{"formula": "Fm-3m Pt(100) on I4/mmm K2MgH4(001)", "xc": "r²SCAN+rVV10 with HSE06 band edges", "remark": "this method failed a lab check: a barrier's change between two metals on one substrate", "electron barrier [eV]": 0.883, "hole barrier [eV]": 3.72}
{"formula": "1L MoSe2 in contact with NbN (100)", "xc": "r²SCAN+rVV10 with HSE06 band edges", "remark": "this method failed a lab check: a barrier's change between two contacts, against spectra", "electron barrier [eV]": 0.340, "hole barrier [eV]": 1.46}
{"formula": "hexagonal Zr (0001) on top of cubic C (110), lattice match 4", "xc": "r²SCAN+rVV10 with HSE06 band edges", "remark": "this method failed a lab check: a barrier's change between two metals on one substrate", "electron barrier [eV]": 4.43, "hole barrier [eV]": 0.875, "experimental value": "Zr on C (diamond): Schottky barrier for holes = 0.9 eV (single crystal, (100) face, oxygen-terminated surface, UPS)"}
{"formula": "face-centered cubic Au (111) on top of orthorhombic ThS2 (001)", "xc": "r²SCAN+rVV10 with HSE06 band edges", "remark": "this method failed a lab check: a barrier's change between two metals on one substrate", "electron barrier [eV]": 0.651, "hole barrier [eV]": 0.996}
{"formula": "InAlAs2 (001) covered by Sr", "xc": "r²SCAN with HSE06 band edges", "remark": "this method failed a lab check: a barrier's change between two contacts on one III–V crystal; this method failed a lab check: a barrier's change between two nitrides or other such compounds on Si or Ge", "electron barrier [eV]": 0.142, "hole barrier [eV]": 1.22}
{"formula": "Im-3m Nb(110) on R-3c TeO3(11-20)", "xc": "r²SCAN+rVV10 with HSE06 band edges", "remark": "this method failed a lab check: a barrier's change between two metals on one substrate", "electron barrier [eV]": -0.291, "hole barrier [eV]": 3.44}
{"formula": "tetragonal MoSi2 (001) on top of rhombohedral AgScO2 (01-12), lattice match 2", "xc": "r²SCAN+rVV10 with HSE06 band edges", "remark": "this method failed a lab check: a barrier's change between two metals on one substrate", "electron barrier [eV]": 1.01, "hole barrier [eV]": 2.51}
{"formula": "cubic TaN (100) on top of chalcopyrite AgInTe2 (110), lattice match 2", "xc": "r²SCAN+rVV10 with HSE06 band edges", "remark": "this method failed a lab check: a barrier's change between two metals on one substrate", "electron barrier [eV]": 0.198, "hole barrier [eV]": 0.599}
{"formula": "orthorhombic Fe3C (110) on top of trigonal BaMg2As2 (10-11), lattice match 2", "xc": "r²SCAN+rVV10 with HSE06 band edges", "remark": "this method failed a lab check: a barrier's change between two metals on one substrate", "electron barrier [eV]": 0.392, "hole barrier [eV]": 1.18}
{"formula": "cubic LuMg (110) on top of orthorhombic perovskite NaMgF3 (010)", "xc": "r²SCAN+rVV10 with HSE06 band edges", "remark": "this method failed a lab check: a barrier's change between two metals on one substrate", "electron barrier [eV]": 2.04, "hole barrier [eV]": 7.57}
{"formula": "rhombohedral Y2C (10-14) on top of orthorhombic YAlO3 (001)", "xc": "r²SCAN+rVV10 with HSE06 band edges", "remark": "this method failed a lab check: a barrier's change between two metals on one substrate", "electron barrier [eV]": 2.77, "hole barrier [eV]": 4.59}
{"formula": "CaF2-type NiSi2 (111) on top of orthorhombic CaCl2 (010)", "xc": "r²SCAN+rVV10 with HSE06 band edges", "remark": "this method failed a lab check: a barrier's change between two metals on one substrate", "electron barrier [eV]": 3.20, "hole barrier [eV]": 3.84}
{"formula": "Fm-3m Ir(110) on Fd-3m Si(111), fit 4", "xc": "r²SCAN+rVV10 with HSE06 band edges", "remark": "this method failed a lab check: a barrier's change between two metals on one substrate", "electron barrier [eV]": 0.500, "hole barrier [eV]": 0.616, "experimental value": "Ir on Si: Schottky barrier for electrons = 0.914 eV (single crystal, (100) face, n-type Si, polycrystalline randomly oriented Ir, current-voltage), Schottky barrier for holes = 0.25 eV ((001) face, laterally homogeneous, image-force corrected, I/V)"}
{"formula": "Cmcm CrB(111) on P63/mmc TlInS2(0001)", "xc": "r²SCAN+rVV10 with HSE06 band edges", "remark": "this method failed a lab check: a barrier's change between two metals on one substrate", "electron barrier [eV]": 0.0891, "hole barrier [eV]": 0.694}
{"formula": "Pm-3m YPd3(100) on Pm-3m ScF3(100)", "xc": "r²SCAN+rVV10 with HSE06 band edges", "remark": "this method failed a lab check: a barrier's change between two metals on one substrate", "electron barrier [eV]": 1.32, "hole barrier [eV]": 7.48}
{"formula": "face-centered cubic Al (110) on top of tetragonal PbTiO3 (100)", "xc": "r²SCAN+rVV10 with HSE06 band edges", "remark": "this method failed a lab check: a barrier's change between two metals on one substrate", "electron barrier [eV]": 0.361, "hole barrier [eV]": 2.50}
{"formula": "Fm-3m YH2(111) on Fm-3m CeO2(111)", "xc": "r²SCAN+rVV10 with HSE06 band edges", "remark": "this method failed a lab check: a barrier's change between two metals on one substrate", "electron barrier [eV]": 0.752, "hole barrier [eV]": 2.73}
{"formula": "P63/mmc Ru(0001) on R-3c FeBO3(0001)", "xc": "r²SCAN+rVV10 with HSE06 band edges", "remark": "this method failed a lab check: a barrier's change between two metals on one substrate", "electron barrier [eV]": 1.00, "hole barrier [eV]": 2.73}
{"formula": "AlAs (001) covered by HfSi2", "xc": "r²SCAN with HSE06 band edges", "remark": "this method failed a lab check: a barrier's change between two contacts on one III–V crystal; this method failed a lab check: a barrier's change between two nitrides or other such compounds on Si or Ge", "electron barrier [eV]": 1.02, "hole barrier [eV]": 0.969}
{"formula": "cubic LaS (100) on top of B1 MgO (100), lattice match 2", "xc": "r²SCAN+rVV10 with HSE06 band edges", "remark": "this method failed a lab check: a barrier's change between two metals on one substrate", "electron barrier [eV]": 2.23, "hole barrier [eV]": 4.47}
{"formula": "face-centered cubic Al (111) on top of orthorhombic AgCu2PS4 (010)", "xc": "r²SCAN+rVV10 with HSE06 band edges", "remark": "this method failed a lab check: a barrier's change between two metals on one substrate", "electron barrier [eV]": 1.18, "hole barrier [eV]": 1.31}
{"formula": "P63/mmc Mg(0001) on P63/mmc SrIn2P2(0001)", "xc": "r²SCAN+rVV10 with HSE06 band edges", "remark": "this method failed a lab check: a barrier's change between two metals on one substrate", "electron barrier [eV]": 0.724, "hole barrier [eV]": 0.279}
{"formula": "CdTe (110) covered by ScSi", "xc": "r²SCAN with HSE06 band edges", "remark": "this method failed a lab check: a barrier's change between two contacts on one III–V crystal; this method failed a lab check: a barrier's change between two nitrides or other such compounds on Si or Ge", "electron barrier [eV]": 0.189, "hole barrier [eV]": 1.05}
{"formula": "cubic SrPd2 (111) on top of rhombohedral Al2O3 (0001)", "xc": "r²SCAN+rVV10 with HSE06 band edges", "remark": "this method failed a lab check: a barrier's change between two metals on one substrate", "electron barrier [eV]": 3.07, "hole barrier [eV]": 5.13}
{"formula": "3C-Ag (100) on top of cation-ordered rock-salt Li3NbO4 (100)", "xc": "r²SCAN+rVV10 with HSE06 band edges", "remark": "this method failed a lab check: a barrier's change between two metals on one substrate", "electron barrier [eV]": 1.34, "hole barrier [eV]": 4.14}
{"formula": "α-Tl (10-10) on top of B1 LiF (100)", "xc": "r²SCAN+rVV10 with HSE06 band edges", "remark": "this method failed a lab check: a barrier's change between two metals on one substrate", "electron barrier [eV]": 5.61, "hole barrier [eV]": 6.24}
{"formula": "Pm-3m HoRh(110) on F-43m ZnS(110)", "xc": "r²SCAN+rVV10 with HSE06 band edges", "remark": "this method failed a lab check: a barrier's change between two metals on one substrate; 4f levels left out", "electron barrier [eV]": 1.15, "hole barrier [eV]": 2.26}
{"formula": "cubic ScAl3 (111) on top of trigonal CaMg2As2 (0001)", "xc": "r²SCAN+rVV10 with HSE06 band edges", "remark": "this method failed a lab check: a barrier's change between two metals on one substrate", "electron barrier [eV]": 1.07, "hole barrier [eV]": 0.774}
{"formula": "cubic TiN (100) on top of orthorhombic GaO2H (100)", "xc": "r²SCAN+rVV10 with HSE06 band edges", "remark": "this method failed a lab check: a barrier's change between two metals on one substrate", "electron barrier [eV]": 0.209, "hole barrier [eV]": 5.32}
{"formula": "bct In (101) on top of orthorhombic FeP2 (001)", "xc": "r²SCAN+rVV10 with HSE06 band edges", "remark": "this method failed a lab check: a barrier's change between two metals on one substrate", "electron barrier [eV]": 0.777, "hole barrier [eV]": 0.838}
{"formula": "Immm Ti3B4(001) on R-3m NaHF2(01-12)", "xc": "r²SCAN+rVV10 with HSE06 band edges", "remark": "this method failed a lab check: a barrier's change between two metals on one substrate", "electron barrier [eV]": 0.393, "hole barrier [eV]": 9.02}
{"formula": "trigonal Sb2Te (0001) on top of tetragonal CaHCl (001)", "xc": "r²SCAN+rVV10 with HSE06 band edges", "remark": "this method failed a lab check: a barrier's change between two metals on one substrate", "electron barrier [eV]": 2.05, "hole barrier [eV]": 2.87}